First-principles data

With r2SCAN+SOC, we obtain for the hexagonal Mg3Ir2PdIn3(10-10) surface in #189 (19.9 Å thick film) an electron work function of 4.2 eV.
Calculations on orthorhombic Zr4Co3Rh3Ni6 in #69 with PET-OMat-S (machine-learned potential) yield a Hill-averaged shear modulus G_H of 86.09 GPa, an aggregate Young's modulus Y (VRH) of 221.8 GPa, a highest Γ-point phonon frequency of the simulation cell of 246.8 cm-1, a formation energy referenced to the Pmmm phases of Zr2Rh3Ni3 and Zr2Co3Ni3 of 9.443 meV per atom, a ν_VRH of 0.288 and a longitudinal acoustic velocity (polycrystalline average) of 5.643 km/s.
Calculations on tetragonal Cs2SnCl4Br2 in #139 with GGA-PBEsol (remark: doubtful) yield a direction-averaged hole mass m_h (harmonic mean) of 1.314 m_e.
Calculations on Se substituting for N (next to 3 Nb and 3 Ta) in Ta2Nb3CN4 in P-6m2 (1 in 16) with HSE yield a N(E) within ~0.4 eV of E_F of 0.207 states/eV per atom.
Calculations on Co substituting for Rh in Ir2RhGa4 in I4/mmm (1 in 4) with HSE (remark: doubtful: it includes the strain energy of another functional's geometry) yield a substitution energy E_sub of 1.9 eV.
Calculations on carbon replacing silicon in thortveitite-type Sc2Si2O7 (1-in-6 replacement) with WC (remark: doubtful: it includes the strain energy of another functional's geometry) yield a substitution energy E_sub of 6.1 eV.
Calculations on tetragonal ScZrTiAl in #129 with MACE-MPA-0 (machine-learned potential) yield a volume of 20 Å³ per atom.
With optB88-vdW, we obtain for scandium replacing tantalum in rhombohedral TaS2 in #166 (dopant: Sc, 25%) a N(E) within ~0.4 eV of E_F of 0.329 states/eV per atom.
With HSE12s, we obtain for the (110) surface of rock-salt GaTe in Fm-3m (10.2 Å film) (remark: doubtful: it includes the strain energy of another functional's geometry) a surface energy per unit area of 0.4 J m⁻².
With BEEF-vdW, we obtain for the tetragonal LaRuCoB2(100) surface in #119 (7.5 Å thick film) (remark: doubtful: it includes the strain energy of another functional's geometry) a surface energy per unit area of 2.1 J m⁻².
Calculations on silicon replacing gallium (next to 4 N) in monoclinic Ga3AlN3As in #8 (dopant: Si, 5.56%) with r²SCAN yield a unit cell dimension a of 12.45 Å, a lattice constant b of 3.366 Å, a unit-cell parameter c of 5.862 Å, a mean dopant–neighbour distance over the 4 closest atoms of 1.856 Å and a change in average atomic volume of -0.277 %.
With HSEsol, we obtain for Ta substituting for Ca in CaPd2Sb in Pnma (1 in 8) a N(E) within ~0.4 eV of E_F of 0.232 states/eV per atom.
With HSE03, we obtain for a sheet of trigonal Pb2GeBr6 in #162 (thickness of 4 layers) an ionization potential of 6.6 eV.
Calculations on Pb substituting for Ag (site 3 of 4) in Pt3Ag2 in P1 (1 in 12) with HSE yield a N(E) within ~0.4 eV of E_F of 0.506 states/eV per atom.
With HSE, we obtain for monoclinic Hg2ZnSeTe2 in #8 a theoretical minimum vertical band gap of 0.471 eV.
With RPA@r2SCAN, we obtain for monoclinic CaRhFeAsP in #5 (remark: doubtful: it includes the strain energy of another functional's geometry) a formation energy referenced to the I-4m2 phases of CaRhFeP2 and CaRhFeAs2 of -2.931 meV per atom.
With WC, we obtain for a neutral phosphorus monovacancy (next to 3 Hf and 6 Rh) in trigonal HfRhP in #157 (periodic cell with 27 atoms) a N(E) within ~0.4 eV of E_F of 0.468 states/eV per atom.
Calculations on Cd substituting for Mn in MnAl6 in Cmcm (1 in 6) with r²SCAN yield a substitution energy E_sub of 2.9 eV.
Calculations on a neutral Th vacancy in BaThP2O8 in C2/c (48-atom cell) with r2SCAN+D4 yield a total spin moment m_s of the cell of 4 μB and a maximum local spin moment of 0.512 μB.
With vdW-DF-cx, we obtain for arsenic replacing zinc in ilmenite-type ZnTiO3 (1-in-8 replacement) (remark: doubtful: it includes the strain energy of another functional's geometry) a substitution energy E_sub of 3.7 eV.
With r²SCAN, we obtain for lanthanum replacing calcium (next to 3 Ba, 1 Ca and 4 Sr) in rhombohedral Ba2Sr2Ca3 in #166 (1-in-12 replacement) a N(E) within ~0.4 eV of E_F of 1.400 states/eV per atom.
With HSE, we obtain for a (10-10) film of MgSc2SnO6 (about 9 Å thick (on the ordered crystal's own axes)) a theoretical minimum vertical band gap of 2.673 eV.
With GGA-PBEsol, we obtain for Al substituting for Au in Au in Im-3m (1 in 32) a N(E) within ~0.4 eV of E_F of 0.287 states/eV per atom.
Calculations on a neutral O vacancy in WTlOBr4 in C2/m (28-atom cell) with r²SCAN yield a N(E) within ~0.4 eV of E_F of 0.578 states/eV per atom.